First-principles data

monoclinic Cs3SmEr2Se6 [C2/m] by r²SCAN+rVV10 -> nearest neighbours (Er–Se) 2.86 Å, nearest neighbours (Sm–Se) 2.93 Å, nearest neighbours (Cs–Se) 3.53 Å
Ca3Cr3N5 [P-1] by r²SCAN -> nearest neighbours (Cr–N) 1.79 Å, nearest neighbours (Ca–N) 2.36 Å
orthorhombic La2Cu3 [Cmce] by r²SCAN -> nearest neighbours (Cu–Cu) 2.53 Å, nearest neighbours (La–Cu) 3.05 Å
orthorhombic HfV5Ga6 [Cmmm] by r²SCAN -> nearest neighbours (V–V) 2.57 Å, nearest neighbours (V–Ga) 2.68 Å, nearest neighbours (Hf–Ga) 2.80 Å
RaCeS3 [Pnma] by r²SCAN+rVV10 -> nearest neighbours (Ce–S) 2.69 Å, nearest neighbours (Ra–S) 3.26 Å
monoclinic PaPu2ZrN4 [P2/m] by r²SCAN -> nearest neighbours (Zr–N) 2.27 Å, nearest neighbours (Pa–N) 2.36 Å, nearest neighbours (Pu–N) 2.50 Å
orthorhombic Cs2Ga2P2S9 [Pmn2_1] by r²SCAN+rVV10 -> nearest neighbours (P–S) 1.96 Å, nearest neighbours (Ga–S) 2.22 Å, nearest neighbours (Cs–S) 3.51 Å
tetragonal Ca2Rh3IrSb4 [P-4m2] by r²SCAN -> nearest neighbours (Rh–Sb) 2.57 Å, nearest neighbours (Ir–Sb) 2.64 Å, nearest neighbours (Ca–Sb) 3.36 Å